{"compound": "Sc3GaAl3Ge2", "space_group": "P-62m, no. 189", "method": "LAK", "density of states within about 0.2 eV of the Fermi energy [states/eV per atom]": 0.380}
{"compound": "MgPb2SnS4", "space_group": "C2/m, no. 12", "system": "cell parameters taken from MgPb2SnSe4", "method": "r2SCAN", "theoretical minimum direct band gap [eV]": 1.381}
{"compound": "HgGa2S2Se2", "space_group": "C2, no. 5", "system": "P = 3 GPa", "method": "r2SCAN", "volume [Å³/atom]": 23.0}
{"compound": "BiBr3", "space_group": "C2/m, no. 12", "system": "under biaxial strain of +1% in the (001) plane, other dimensions fixed", "method": "HISS", "theoretical minimum direct band gap [eV]": 3.751}